Crystal  Method  Result
MoO(OH)(ads) on Mo(111)  rev-vdW-DF2  shortest adsorbate-surface Mo-Mo bond length 2.53 Å; shortest O–Mo bond length between adsorbate and surface 2.07 Å; max. Mo-O bond length (adsorbate) 2.06 Å; r(O–H) within the adsorbate 0.97 Å
MoO2(NH3)Br adsorbed on Mo/N-terminated β-Mo2N(001)  rev-vdW-DF2  shortest adsorbate-surface Mo-Mo bond length 2.73 Å; shortest Br–Mo bond length between adsorbate and surface 2.65 Å; shortest O–Mo bond length between adsorbate and surface 1.99 Å; r(Mo–Br) within the adsorbate 2.68 Å; r(Mo–N) within the adsorbate 2.30 Å; max. N-H bond length (adsorbate) 1.03 Å